compound; space group; case; method; remark; result
amorphous InGaZnO₄ generated with a cooling rate of 3 K/ps; -; "Zn atom (neighbours O at 2.02, 2.06, 2.07 and 2.12 Å; H at 1.72 Å; nearest metal Zn at 2.82 Å; 1.72 Å from the defect) at an O vacancy with one H 4.4 Å away (charge +1; as H on metal; the missing O was bonded to 2 Ga and 1 Zn; the metals nearest to the vacant site are Ga at 1.8 Å, Ga at 2.0 Å, Zn at 2.7 Å, Zn at 2.9 Å and Zn at 3.2 Å)"; r2SCAN ΔSCF; "not checked against measurements; a learned potential made the glass; without the cell's charged background, about 0.2 eV higher per unit of positive charge"; Zn 2p chemical shift in binding energy, referenced to the average of all Zn sites in the defect-free film -0.08 eV
regular Si-Si bond near the interface of SiO2 on Si(001) under 1.5% biaxial tension; -; 1.6 Å deep in the Si from interface 1, site with 1 O and 3 Si bonds; HSE; one site in one model; shortest distance across the site, Si-Si (charge state 0) 2.35 Å
amorphous In-Ga oxide (In:Ga = 1:1); -; "Ga atom (with a share of the trapped electrons; neighbours O at 1.89 and 2.03 Å; H at 1.70 Å; nearest metal In at 2.64 Å; 1.53 Å from the defect) at an O vacancy holding one H (charge -1; as H on metal; the missing O was bonded to 3 In and 1 Ga; nearest metals Ga at 1.5 Å, In at 2.4 Å, In at 2.4 Å, In at 2.5 Å and Ga at 3.6 Å)"; r2SCAN ΔSCF; "not checked against measurements; a learned potential made the glass; it may ionize in a larger cell; metals trap two of the electrons, and in HSE06 such forms are almost never as stable as charge +1; without the cell's charged background, about 0.2 eV higher per unit of positive charge"; Ga 2p chemical shift in binding energy, referenced to the average of all Ga sites in the defect-free film -0.17 eV
(101)-oriented α-cristobalite SiO₂ with 4.9 single surface silanol groups per square nanometer; -; "etch step (*O)3SiF + H2O(g) → (*O)2SiF(OH) + *OH (H2O breaking the Si-O back bond; biaxially strained by +2%), supercell cross-section 1.70 nm²"; HSE06-D3(BJ)//r2SCAN+rVV10 with a CCSD(T) cluster correction; not checked against measurements; "reactant adsorption energy (negative if bound) -0.67 eV; ΔE_rxn from isolated reactants to product 0.40 eV"
α-alumina; -; Ge(Al)-Ge(Al) pair, charge 0, atom: Ge with 6 O at 2.04 to 2.39 Å, part of the defect; r2SCAN ΔSCF; such values missed their lab check; "Ge 2p BE shift referenced to the germanium-on-aluminum defect with charge +1 -2.49 eV; Ge 2p initial-state CLS vs. Ge_Al (q = +1) -2.39 eV; final-state contribution to the Ge 2p core-level shift relative to Ge on the Al site in charge state +1 -0.10 eV"
NiSi (nickel monosilicide); Pnma; vanadium replacing Si, chemical-potential range limited by precipitation of the pure elements or by vacancies forming spontaneously, without other compounds as competing phases; RPBE on r2SCAN geometries; not checked against measurements; "solution energy of V under Ni-rich conditions, relative to bulk V 0.65 eV; solution energy of V under Si-rich conditions, relative to bulk V 1.58 eV"
(2×1)-reconstructed Si(100) surface with each dimer atom capped by a single Cl; -; etch step FNO(g) → F (held as an anion, near the surface but with no covalent bond to it) + NO (near the surface, with no covalent bond to it), with none of the surface's bonds parted, where the NO is held as a cation (the first reaction of FNO near the Si-Si back bond of (*Si)2(*SiCl)SiCl), supercell cross-section 1.18 nm²; HSE06-D3(BJ)//r2SCAN+rVV10 with a ωB97M-V cluster correction; "r2SCAN+rVV10 missed its lab check on barriers; a lower path may exist; another bond may react more easily; the saddle may be that of another motion"; "energy barrier from the adsorbed reactants to the transition state 0.03 eV; transition-state energy minus the sum of the isolated reactant energies 0.00 eV; reverse barrier 0.02 eV; overall energy barrier (largest rise from any state to a later one) 0.03 eV"
Ta adatom on W(211); -; -; transition-state theory on PBEsol; "the same calculation in r2SCAN+rVV10 missed its lab check on barriers; the prefactor is assumed, and may be tenfold off"; "per-path rate constant for adatom exchange with a surface atom at 25 °C 6.3e-22 s⁻¹; per-path rate constant for adatom exchange with a surface atom at 100 °C 3.4e-15 s⁻¹; per-path rate constant for adatom exchange with a surface atom at 250 °C 1.6e-07 s⁻¹; per-path rate constant for adatom exchange with a surface atom at 400 °C 0.0029 s⁻¹"
decomposition of SiH₃CH₃* to CH₃* + SiH₃* on the Si-terminated (101̄1) facet of hexagonal-phase MoSi₂; -; -; harmonic transition-state theory on RPBE//rev-vdW-DF2; the reactant is unbound in this method, so this means little; "log10 of the rate constant of the forward reaction in s⁻¹ at 200 °C -8.8; log10 of the rate constant of the forward reaction in s⁻¹ at 300 °C -5.3; log10 of the rate constant of the forward reaction in s⁻¹ at 400 °C -2.9"
nitrogen vacancy (V_N) in the vicinity of the Al₂O₃/Al₀.₂₅Ga₀.₇₅N(0001) interface; -; 4.0 Å into the Al0.25Ga0.75N from interface 1, the Ga face, (0001), of Al0.25Ga0.75N against Al2O3, total charge +1, reaction: the N vacancy + H2 → 2 H on its cations; HISS; "one path at one site in one model; the H2 is bound to the site; not checked against measurements"; reverse barrier 2.04 eV
adsorbed Al(C₂H₅)I₂ splitting into adsorbed AlI₂ and C₂H₅ on the η2-CuAl(001) slab (Al/Cu-terminated, axes b < c < a); -; -; optB88-vdW//rev-vdW-DF2; the same calculation in rev-vdW-DF2 missed its lab check; "forward activation barrier from the adsorbed reactant 0.56 eV; transition-state energy relative to the gas-phase reactant -1.86 eV"
bare rutile GeO2(110); -; "etch step *Ge + *OH + HCl(g) → *Ge-Cl + H2O(g) (HCl turning OH into H2O; once the site has reacted with 1 HCl), 1.07 nm² cell"; r2SCAN+rVV10; "sensitive to the slab's thickness; charges from the smooth valence density"; "q_Bader(reacting O) at the TS -1.27 e; q_Bader(reacting Cl) at the TS -0.47 e; q_Bader(reacting H) at the TS 0.52 e"
clean NiO(100) slab; -; reaction NiCl2* + TMEDA(g) → NiCl2(TMEDA)* (TMEDA = tetramethylethylenediamine) at a top Ni atom (originally bonded to 5 O), 1.38 nm^2 surface supercell; rev-vdW-DF2//r2SCAN+rVV10; "not checked against measurements; its electronic state is in doubt"; energy change on ligand uptake -1.63 eV
adsorbate-free Pt (111) facet; -; "surface Pt atom (bonded to 9 Pt, and to C of the adsorbate; 0.1 Å above the adsorbate-free surface's top heavy atom; one of 5 alike) beside the adsorbed product of the step W(CO)6 → W(CO)5* + CO*, adsorbed at an areal density of 0.94/nm²"; r2SCAN on r2SCAN+rVV10 geometries; "the program warned about the relaxation's electronic state; the product may have lower forms"; "Bader charge on Pt in the ground state 0.03 e; final-state Bader charge of Pt, including the core-hole charge 0.10 e; spread of initial-state Pt 4f7/2 binding-energy shifts over like sites (maximum minus minimum) 0.09 eV"
second transition state in the aqueous cleavage of the Si-C bond of SiF3-C≡CH (a cluster model of a low-k film, as made or after a plasma) by OH⁻; -; "3 further explicit waters, etchant at 1 mol/L, associative path; at this point: Si-C breaks"; ωB97M-V/SMD//B3LYP-D4; -; "Wiberg bond order between the central Si and the leaving C 0.12; IAO-derived charge of the silicon center 2.07 e; IAO charge on the leaving C -0.54 e"
amorphous oxide with a metal composition of In:Ga:Zn = 2:1:1; -; "Ga atom (bonded to 4 O; 3.16 Å from the defect) at interstitial H (charge -1; as H on metal; nearest metals In at 1.8 Å, Ga at 1.9 Å, Ga at 2.7 Å, Ga at 3.2 Å and In at 3.2 Å)"; r²SCAN; "not checked against measurements; a learned potential made the glass; the structure isn't a minimum in HSE06; usually not the lowest form at this charge; includes a lasting rearrangement of the glass; without the cell's charged background, about 0.2 eV higher per unit of positive charge; with the core hole its sign may differ"; "Ga 1s XPS binding energy shift (initial-state approximation) referenced to the mean of all Ga sites in the defect-free film 0.09 eV; initial-state contribution to the Ga 1s binding energy shift, referenced to the same atom with no defect present -0.14 eV"
Pca2₁ Hf₀.₅Zr₀.₅O₂ with an uncompensated oxygen-vacancy concentration of 1.56% of the O sublattice; -; on a (001) polar-phase template at +2% epitaxial strain, in its own energetically favored orientation, one Hf₁₆Zr₁₆O₆₃ quasirandom configuration; r²SCAN; not checked against measurements; calculated VBM–CBM gap (counting any defect levels) 1.67 eV
Cd-Te bond breaking by HCl(aq) in CdTe modeled as a Cd(OH)(H₂O)₂-TeH cluster; -; 1 M pre-complexed etchant, +3 explicit H2O, new metal-ligand bond forms first; ωB97M-V/C-PCM//B3LYP-D4; "this method missed its lab check; a structure keeps a stray imaginary mode; includes the metal's uptake of water; the metal may hold too few waters"; "Gibbs free energy of association of the separated reactants into the reactant complex at 25 °C -91.6 kJ mol⁻¹; G_rel of the 1st TS (forming Cd–Cl bond, 25 °C, zero at separated reactants) -84.2 kJ mol⁻¹; Gibbs free energy of the intermediate (bond intact, new non-water ligand on the metal) relative to the separated reactants at 25 °C -101.1 kJ mol⁻¹; ΔG(isolated reactants → transition state 2) for cleavage of the Cd–Te bond at 25 °C -39.3 kJ mol⁻¹; Gibbs free energy change from the separated reactants to the product complex at 25 °C -60.6 kJ mol⁻¹"
the gas-phase protolysis VOCl3 + N2H4 → VO(NH2NH)Cl2 + HCl; -; -; ωB97M-V//ωB97X-D3(BJ); -; "Eckart tunneling coefficient of the highest-lying transition state at 100 °C 1; Eckart tunneling coefficient of the highest-lying transition state at 200 °C 1; Eckart tunneling coefficient of the highest-lying transition state at 300 °C 1; Eckart tunneling coefficient of the highest-lying transition state at 400 °C 1"
4H-silicon carbide; -; P(C)-Hᵢ pair, C_h site, net magnetic moment 0 μB at q = +2 and 1 μB at q = +1, not the lowest-energy form but a metastable one at q = +2; HISS; "one charge is never the lowest (negative U); the pair isn't bound at some charges; the carrier changes its orbital on the way; one vibration describes it poorly; such barriers missed their lab check, and real ones can be far lower"; Eb,p (classical, CC diagram, q = +1 before capture) 0.00 eV
indium gallium oxide (amorphous, 2 In per 1 Ga); -; "O atom (neighbours Ga at 1.89 Å (which has 4 O), Ga at 1.94 Å (4 O), In at 2.39 Å (6 O); 3.24 Å from the defect) at an O vacancy (charge 0; the missing O was bonded to 1 In and 2 Ga; nearest metals In at 1.7 Å, Ga at 1.8 Å, Ga at 2.5 Å, Ga at 3.3 Å and In at 3.4 Å), broadening = 1 eV, energy calibrated to expt. ZnO peak"; r2SCAN with a full core hole; "such values missed their lab check; a learned potential made the glass; includes a lasting rearrangement of the glass"; "rising-edge energy at 0.25 Mb in the O K-edge absorption spectrum 531.81 eV; centroid energy of the O K-edge absorption spectrum between 528 and 548 eV 538.50 eV; 1st peak energy in O K-XANES (of 3 peaks) 533.9 eV; energy position of oxygen K-edge XANES peak 2 of 3 538.5 eV; photon energy at the 3rd of 3 O K-edge absorption maxima 545.0 eV"
gallium zinc oxide (amorphous, 2 Ga per 1 Zn); -; Ga atom (bonded to 4 O at 1.86 to 1.91 Å), pristine, quenched model 6; HSE06 on r2SCAN geometries; "such values missed their lab check; a learned potential made the glass"; quadrupole interaction constant C_Q of the ⁷¹Ga nucleus -19.5 MHz
indium zinc oxide (amorphous, 1 In per 5 Zn); -; "In atom (bonded to 5 O and 1 H; to 6 O without the defect; 2.08 Å from the defect) at an O vacancy holding one H (charge -1; as H on metal; the missing O was bonded to 2 In and 2 Zn; nearest metals Zn at 1.8 Å, In at 2.3 Å, In at 2.4 Å, Zn at 2.7 Å and Zn at 3.6 Å)"; LAK on r2SCAN geometries; "such values missed their lab check, which had only other elements; a learned potential made the glass; it may ionize in a larger cell; metals trap two of the electrons, and in HSE06 such forms are almost never as stable as charge +1"; ¹¹⁵In NQCC (C_Q) -333 MHz
RuSi; Pm-3m; Ge migration by the vacancy mechanism, on Si's site, paired with a vacancy of Si, rich limits set by the pure elements or spontaneous vacancies, ignoring other compounds; r²SCAN; "this method missed its lab check; diffusion in real samples may be far faster"; "diffusion activation energy at the equilibrium vacancy concentration under Ru-rich conditions 1.83 eV; diffusion activation energy at the equilibrium vacancy concentration under Si-rich conditions 2.10 eV"